Computed values

Crystal & Symmetry & System & Theory & Remark & Result \\
\hline
NiBi2F8 & - & Pb substituting for Bi in a sheet, 1 in 6 & LDA+U & not the ground state & E$_{vac}$ − E$_{VBM}$ 8.3 eV \\
NbPtGe & P21/m & (010) surface, 5.8 Å film & HSE03 & - & vacuum work function 4.6 eV \\
Y$_{8}$CuTe$_{4}$Se$_{3}$ & #166 & neutral Te monovacancy (site 2 of 2), 32-atom supercell & DFT-PBEsol & - & density of states N(E) averaged over approximately E$_{F}$ ± 0.4 eV 0.526 states/eV per atom \\
In$_{3}$AlP$_{2}$Sb$_{2}$ & #42 & neutral Sb self-interstitial, 32-atom supercell, referenced to the pure elements & DFT-HSE06 & doubtful: it includes the strain energy of another functional's geometry & defect formation energy 3.1 eV \\